[ωB97X-D3(BJ)] gaseous WH(BH2O)F4: dipole moment = 3.02 D
[ωB97X-D3(BJ)] gaseous GeCl3SiClF2: dipole moment = 0.92 D
[scalar-relativistic r2SCAN] an isolated pair of neutral Be and Ca atoms, lowest electronic state found, positive if the Ca end is positive: dipole moment (2.2 Å apart) = 2.13 D, dipole moment (2.4 Å apart) = 2.61 D, dipole moment (2.6 Å apart) = 3.04 D, dipole moment (2.8 Å apart) = 1.44 D
[ωB97M-V without VV10//ωB97X-D3(BJ)] gaseous Ti(NMe2)3, name: tris(dimethylamido)titanium: dipole moment = 0.00 D
[ωB97M-V without VV10//ωB97X-D3(BJ)] gaseous TeH(iPr), name: hydrido(isopropyl)tellurium: dipole moment = 1.49 D
[ωB97M-V without VV10//ωB97X-D3(BJ)] gaseous Ir(C4H6), name: (butadiene)iridium: dipole moment = 1.77 D
[scalar-relativistic r2SCAN] isolated neutral Au–Tl atom pair, lowest state found, a positive value means Tl is the positive end of the dipole: dipole moment (0.45 Å apart) = -0.25 D, dipole moment (0.5 Å apart) = 0.54 D, dipole moment (0.6 Å apart) = 1.05 D, dipole moment (0.7 Å apart) = 1.03 D, dipole moment (0.8 Å apart) = 1.02 D, dipole moment (0.9 Å apart) = 0.89 D
[PBE0-D3(BJ)] gaseous Ni(CO)3(PH3): dipole moment = 2.86 D, HOMO energy = -7.00 eV, computed HOMO-LUMO gap = 5.89 eV, zero-point energy = 135.5 kJ/mol, standard entropy at 298 K = 424 J/(mol K), harmonic wavenumber of the strongest infrared band = 2118 cm-1
[ωB97X-D3(BJ)] gaseous PtH(acac)2(NH2), acac: acetylacetonate (remark: a species has a lower, rearranged form): dipole moment = 2.64 D
[scalar-relativistic r2SCAN] isolated neutral Ga–I atom pair, lowest state found, a positive value means I is the positive end of the dipole: dipole moment (2.2 Å apart) = 0.11 D
[PBE0-D3(BJ)] gaseous ZrCl4(C2H4): dipole moment = 2.88 D, HOMO energy = -8.72 eV, computed HOMO-LUMO gap = 6.06 eV, zero-point energy = 153.0 kJ/mol, standard entropy at 298 K = 458 J/(mol K), harmonic wavenumber of the strongest infrared band = 413 cm-1
[PBE0-D3(BJ)] gaseous Cu(dmp)2, dmp: 3-dimethylaminopropyl: dipole moment = 0.12 D, HOMO energy = -4.52 eV, computed HOMO-LUMO gap = 3.64 eV, zero-point energy = 879.8 kJ/mol, standard entropy at 298 K = 529 J/(mol K), harmonic wavenumber of the strongest infrared band = 2991 cm-1
[ωB97X-D3(BJ)] gaseous Si(OCH3)3(CH2CHCH3): dipole moment = 1.40 D
[ωB97M-V without VV10//ωB97X-D3(BJ)] gaseous Te(vinyl), name: vinyltellurium: dipole moment = 1.39 D
[ωB97M-V without VV10//ωB97X-D3(BJ)] gaseous GeF4(NMe3), name: tetrafluoro(trimethylamine)germanium: dipole moment = 7.03 D
[scalar-relativistic r2SCAN] an isolated pair of neutral S and Pd atoms, lowest electronic state found, positive if the Pd end is positive: dipole moment (1.2 Å apart) = 0.56 D, dipole moment (1.3 Å apart) = 1.01 D, dipole moment (1.4 Å apart) = 1.33 D, dipole moment (1.5 Å apart) = 1.59 D, dipole moment (1.6 Å apart) = 1.82 D, dipole moment (1.8 Å apart) = 2.24 D
[PBE0-D3(BJ)] gaseous TaCl4(OSiH3): dipole moment = 2.75 D, HOMO energy = -8.75 eV, computed HOMO-LUMO gap = 5.41 eV, zero-point energy = 90.8 kJ/mol, standard entropy at 298 K = 464 J/(mol K), harmonic wavenumber of the strongest infrared band = 924 cm-1
[rev-vdW-DF2] gaseous Zr(BH4)4, from the crystal with space group P-43m, 1 formula unit per primitive cell: dipole moment = 0.00 D, lowest harmonic wavenumber = 198 cm-1, mean Zr-B bond length = 2.312 Å
[scalar-relativistic r2SCAN] isolated neutral P–Mo atom pair, lowest state found, a positive value means Mo is the positive end of the dipole: dipole moment (1.1 Å apart) = 1.59 D, dipole moment (1.2 Å apart) = 1.10 D, dipole moment (1.3 Å apart) = -1.07 D, dipole moment (1.4 Å apart) = -0.09 D, dipole moment (1.5 Å apart) = 0.72 D, dipole moment (1.6 Å apart) = 1.38 D
[PBE0-D3(BJ)] gaseous SiMe3(CH2Ph): dipole moment = 0.72 D, HOMO energy = -6.58 eV, computed HOMO-LUMO gap = 6.32 eV, zero-point energy = 603.3 kJ/mol, standard entropy at 298 K = 466 J/(mol K), harmonic wavenumber of the strongest infrared band = 872 cm-1
[ωB97M-V without VV10//ωB97X-D3(BJ)] gaseous Sn(O)Me2, name: dimethyloxotin: dipole moment = 5.65 D
[scalar-relativistic r2SCAN] an isolated pair of neutral S and In atoms, lowest electronic state found, positive if the In end is positive: dipole moment (0.25 Å apart) = -0.69 D, dipole moment (0.3 Å apart) = -1.62 D, dipole moment (0.35 Å apart) = -2.11 D, dipole moment (0.4 Å apart) = -2.48 D, dipole moment (0.5 Å apart) = -2.13 D, dipole moment (0.6 Å apart) = -1.14 D
[ωB97M-V without VV10//ωB97X-D3(BJ)] gaseous GeMe2(SiH3), name: dimethyl(silyl)germanium: dipole moment = 0.97 D
[PBE0-D3(BJ)] gaseous GaCl3(py), py: pyridine: dipole moment = 8.79 D, HOMO energy = -8.34 eV, computed HOMO-LUMO gap = 5.78 eV, zero-point energy = 251.0 kJ/mol, standard entropy at 298 K = 455 J/(mol K), harmonic wavenumber of the strongest infrared band = 417 cm-1